Calculated properties

interstitial C near the interface of nitrided SiO2 on the polar faces of 4H-SiC, 1.8 Å into the amorphous SiO2 from interface 1, the Si face, (0001), of 4H-SiC against nitrided SiO2, bonded to 1 C + 1 H at charge +2, bonded to 1 C + 2 Si at charge -2 by r2SCAN (remark: one site in one model; the defect moves or rebonds away from this site; not converged with the cell's size; the same calculation in HSE06 missed its lab check) → disproportionation energy U_eff for 2 D^q → D^(q+1) + D^(q−1), q = -1 0.05 eV
O interstitial close to the Si(001)/Al2O3 interface, 0.6 Å into the Si from interface 2, the lower (001) face of Si against Al2O3, bonded to 2 Si at charge 0, bonded to 2 Al at charge -2 by r2SCAN (remark: one site in one model; not converged with the cell's size; its depth differs with its charge; the same calculation in HSE06 missed its lab check) → disproportionation energy U_eff for 2 D^q → D^(q+1) + D^(q−1), q = -1 -1.29 eV
oxygen interstitial close to the amorphous Al2O3/amorphous InGaZn4O7 interface, d = 0.1 Å from interface 1 into a-Al2O3, bonding: 2 O (q = +2), 2 Al + 3 Zn (q = -2) by HISS (remark: one site in one model; not converged with the cell's size; its depth differs with its charge; the same calculation in HSE06 missed its lab check) → disproportionation energy U_eff for 2 D^q → D^(q+1) + D^(q−1), q = +1 -0.15 eV
an O vacancy near the interface of amorphous Al2O3 on bixbyite In2O3(001), 5.1 Å into the amorphous Al2O3 from interface 2, at a site bonded to 3 Al by r2SCAN (remark: one site in one model; a nearby site is lower; a lower state of another sort isn't counted; the defect moves or rebonds away from this site; a lower structure may be missing; the same calculation in HSE06 missed its lab check) → disproportionation energy U_eff for 2 D^q → D^(q+1) + D^(q−1), q = +1 -0.74 eV
Zn_Hf near the a-HfO2/a-InGa3Zn2O8 interface, site in the amorphous HfO2 film, 1.0 Å off interface 1, CN = 5 (O) by HISS (remark: one site in one model; involves a charge at which the stack's own anions bond to each other; not converged with the cell's size; the same calculation in HSE06 missed its lab check) → disproportionation energy U_eff for 2 D^q → D^(q+1) + D^(q−1), q = -1 -1.34 eV
interstitial O near the interface of Hf0.5Zr0.5O2/SiO2 on Si(001), 1.5 Å into the amorphous SiO2 from interface 3, the second interface of SiO2 with Hf0.5Zr0.5O2, bonded to 1 O + 1 Si at charge 0, bonded to 2 Si at charge -2 by r2SCAN (remark: one site in one model; not converged with the cell's size; the same calculation in HSE06 missed its lab check) → disproportionation energy U_eff for 2 D^q → D^(q+1) + D^(q−1), q = -1 -0.67 eV
oxygen vacancy near the a-La2O3/a-SiO2 interface, site in the amorphous La2O3 film, 2.2 Å off interface 2, CN = 4 (La) by TASK (remark: one site in one model; a nearby site is lower; a lower state of another sort isn't counted; not converged with the cell's size; a lower structure may be missing; the same calculation in HSE06 missed its lab check) → disproportionation energy U_eff for 2 D^q → D^(q+1) + D^(q−1), q = +1 -0.05 eV
Ga replacing As near the interface between pseudomorphic In0.5Ga0.5As and the InP(001) substrate, 1.0 Å deep in In0.5Ga0.5As from interface 1, site coordinated by 1 Ga and 3 In by TASK (remark: one site in one model; not converged with the cell's size; the same calculation in HSE06 missed its lab check) → disproportionation energy U_eff for 2 D^q → D^(q+1) + D^(q−1), q = +1 0.24 eV, disproportionation energy U_eff for 2 D^q → D^(q+1) + D^(q−1), q = 0 0.53 eV, disproportionation energy U_eff for 2 D^q → D^(q+1) + D^(q−1), q = -1 0.47 eV
single O vacancy near where Al2O3 meets the Ga-terminated (001) face of GaAs, 5.9 Å into the amorphous Al2O3 from interface 2, the lower cation-terminated (001) face of GaAs against Al2O3, at a site bonded to 3 Al by HSE06 (remark: one site in one model; includes a wider rearrangement of the stack; a lower structure may be missing; this method missed its lab check) → disproportionation energy U_eff for 2 D^q → D^(q+1) + D^(q−1), q = +1 -1.40 eV
oxygen interstitial close to the amorphous Al2O3/amorphous SiO2 interface, a-Al2O3, 3.4 Å from interface 1, bonding 1 O + 1 Si (charge +1) / 2 Si (charge -2) by r2SCAN (remark: one site in one model; includes a wider rearrangement of the stack; the defect moves or rebonds away from this site; not converged with the cell's size; an unsure charge correction; its depth differs with its charge; the same calculation in HSE06 missed its lab check) → disproportionation energy U_eff for 2 D^q → D^(q+1) + D^(q−1), q = -1 -2.41 eV
interstitial H near the interface of SiO2 on relaxed Si0.25Ge0.75(001), Si0.25Ge0.75 side of interface 1 at 8.6 Å, 1 Ge + 1 Si bonded (q = +1) and 1 Si bonded (q = -1) by TASK (remark: one site in one model; the same calculation in HSE06 missed its lab check) → disproportionation energy U_eff for 2 D^q → D^(q+1) + D^(q−1), q = 0 -0.40 eV
single O vacancy near where HfO2 meets the In-terminated (001) face of InP, 0.3 Å into the amorphous HfO2 from interface 1, the upper cation-terminated (001) face of InP against HfO2, at a site bonded to 1 Hf + 2 In by HISS (remark: one site in one model; includes a wider rearrangement of the stack; not converged with the cell's size; a lower structure may be missing; the same calculation in HSE06 missed its lab check) → disproportionation energy U_eff for 2 D^q → D^(q+1) + D^(q−1), q = +1 -1.20 eV
O vacancy near the o-Hf0.5Zr0.5O2(100)/a-Al2O3 interface, site in the amorphous Al2O3 film, 2.9 Å off interface 2, CN = 3 (Al) by HISS (remark: one site in one model; a lower structure may be missing; the same calculation in HSE06 missed its lab check) → disproportionation energy U_eff for 2 D^q → D^(q+1) + D^(q−1), q = +1 -1.83 eV
Ge vacancy near the SiO2/strained Si0.5Ge0.5(001) interface (in-plane lattice parameter of Si), 9.0 Å deep in Si0.5Ge0.5 from interface 2, site coordinated by 2 Ge and 2 Si by HISS (remark: one site in one model; a nearby site is lower; a lower state of another sort isn't counted; the defect moves or rebonds away from this site; not converged with the cell's size; the same calculation in HSE06 missed its lab check) → disproportionation energy U_eff for 2 D^q → D^(q+1) + D^(q−1), q = -2 0.64 eV, disproportionation energy U_eff for 2 D^q → D^(q+1) + D^(q−1), q = -3 0.30 eV
N_O near the a-Al2O3/a-InGaZnO4 interface, distance to interface 2 = 6.6 Å, in a-InGaZnO4, nearest neighbors 2 × Ga, 1 × In, 1 × Zn by HISS (remark: one site in one model; includes a wider rearrangement of the stack; not converged with the cell's size; an unsure charge correction; the same calculation in HSE06 missed its lab check) → disproportionation energy U_eff for 2 D^q → D^(q+1) + D^(q−1), q = +4 0.35 eV
hydrogen at an interstitial site near the junction of orthorhombic-phase HfO2(100) and amorphous Al2O3, d = 3.6 Å from interface 1 into a-Al2O3, bonding: 1 O (q = +1), 2 Al (q = -1) by TASK (remark: one site in one model; includes a wider rearrangement of the stack; the same calculation in HSE06 missed its lab check) → disproportionation energy U_eff for 2 D^q → D^(q+1) + D^(q−1), q = 0 -3.59 eV
interstitial O in amorphous In-Ga-Zn oxide (In:Ga:Zn = 4:2:3), at a site where it rests at charge 0 as a peroxide ion, with O bonded to Ga at 1.96 Å, Zn at 2.07 Å, and O bonded to Zn at 2.19 Å, In at 2.29 Å, In at 2.37 Å by r2SCAN (remark: a learned potential made the glass; not checked against measurements, and a related check on crystals missed; a single hole may be bound too weakly; one site in one model) → effective electron correlation energy (U) -0.40 eV
an In vacancy near the interface of Al2O3 on cation-terminated In0.5Ga0.5As(001), 0.3 Å into the In0.5Ga0.5As from interface 2, the lower cation-terminated (001) face of In0.5Ga0.5As against Al2O3, at a site bonded to 2 As + 3 O by HISS (remark: one site in one model; includes a wider rearrangement of the stack; not converged with the cell's size; the same calculation in HSE06 missed its lab check) → disproportionation energy U_eff for 2 D^q → D^(q+1) + D^(q−1), q = -1 1.62 eV, disproportionation energy U_eff for 2 D^q → D^(q+1) + D^(q−1), q = -2 -0.67 eV
aluminum vacancy near the Al2O3/Al0.25Ga0.75N(0001) interface, depth 0.8 Å in Al0.25Ga0.75N, interface 1 = Ga-polar (0001) Al0.25Ga0.75N meeting Al2O3, 3 N + 1 O nearest neighbours by HSE06 (remark: one site in one model; this method missed its lab check) → disproportionation energy U_eff for 2 D^q → D^(q+1) + D^(q−1), q = -2 0.52 eV
Ga-site vacancy close to the Al2SiO5/GaN(0001) interface, GaN side of interface 1, the Ga-face (0001) of GaN facing Al2SiO5, 3.5 Å in, 4 N neighbours by TASK (remark: one site in one model; the same calculation in HSE06 missed its lab check) → disproportionation energy U_eff for 2 D^q → D^(q+1) + D^(q−1), q = -1 0.38 eV, disproportionation energy U_eff for 2 D^q → D^(q+1) + D^(q−1), q = -2 0.56 eV
O vacancy near the o-HfO2(100)/a-SiO2 interface, depth 0.3 Å into o-HfO2 measured from interface 2, 2 Hf + 1 Si coordination by HSE06 (remark: one site in one model; a nearby site is lower; a lower state of another sort isn't counted; this method missed its lab check) → disproportionation energy U_eff for 2 D^q → D^(q+1) + D^(q−1), q = 0 2.70 eV
oxygen interstitial close to the amorphous HfO2/amorphous In2O3 interface, distance to interface 2 = 3.0 Å, in a-HfO2, local coordination 3 Hf + 1 O at q = 0, 3 Hf at q = -2 by HSE06 (remark: one site in one model; this method missed its lab check) → disproportionation energy U_eff for 2 D^q → D^(q+1) + D^(q−1), q = -1 -0.84 eV
Ga-site vacancy close to the HfO2/GaN(0001) interface, GaN side of interface 1, the Ga-face (0001) of GaN facing HfO2, 3.5 Å in, 4 N neighbours by HSE06 (remark: one site in one model; includes a wider rearrangement of the stack; a broken-symmetry spin state; this method missed its lab check) → disproportionation energy U_eff for 2 D^q → D^(q+1) + D^(q−1), q = 0 -0.85 eV
interstitial O in amorphous In-Ga oxide (In:Ga = 1:5), at a site where it rests at charge 0 as a peroxide ion, with O bonded to Ga at 2.00 Å, Ga at 2.09 Å, and O bonded to Ga at 1.87 Å, Ga at 1.99 Å by HSE06 (relaxed in HSE06) (remark: a learned potential made the glass; not checked against measurements, and a related check on crystals missed; one site in one model; includes a lasting rearrangement of the glass) → effective electron correlation energy (U) -1.12 eV
oxygen interstitial close to the amorphous HfO2/amorphous In3GaZn2O8 interface, amorphous In3GaZn2O8 side of interface 2, depth 4.3 Å, bound to 2 In and 2 Zn in the +2 charge state, 3 In and 1 Zn in the -2 state by HISS (remark: one site in one model; includes a wider rearrangement of the stack; the defect moves or rebonds away from this site; not converged with the cell's size; the same calculation in HSE06 missed its lab check) → disproportionation energy U_eff for 2 D^q → D^(q+1) + D^(q−1), q = 0 0.45 eV
oxygen vacancy near the interface between amorphous Al2O3 and ZnO(11-20), site in the amorphous Al2O3 film, 2.1 Å off interface 1, CN = 3 (Al) by HSE06 (remark: one site in one model; not converged with the cell's size; a charge may be bound only by the small cell; a lower structure may be missing; this method missed its lab check) → disproportionation energy U_eff for 2 D^q → D^(q+1) + D^(q−1), q = +1 -1.27 eV
missing O atom near the interface of a SiO2 film on Si(001), site in the amorphous SiO2 film, 3.1 Å off interface 2, CN = 2 (Si) by HSE06 (remark: one site in one model; its rebonding leaves an atom further out short of a bond; the defect moves or rebonds away from this site; this method missed its lab check) → disproportionation energy U_eff for 2 D^q → D^(q+1) + D^(q−1), q = -1 -0.53 eV
nitrogen incorporated in place of oxygen in an amorphous Ga-Zn-O network (Ga-to-Zn ratio of 1 to 1), averaged over sites by HSE06 (remark: a learned potential made the glass; not checked against measurements, and a related check on crystals missed; a single hole may be bound too weakly) → effective electron correlation energy (U) 0.35 eV
H interstitial close to the Ge(001)/Al2O3 interface, 2.2 Å into the amorphous Al2O3 from interface 2, the lower (001) face of Ge against Al2O3, bonded to 1 O at charge +1, bonded to 1 O at charge -1 by r2SCAN (remark: one site in one model; the H stays a proton, with its electrons on the stack's own atoms; the same calculation in HSE06 missed its lab check) → disproportionation energy U_eff for 2 D^q → D^(q+1) + D^(q−1), q = 0 -0.83 eV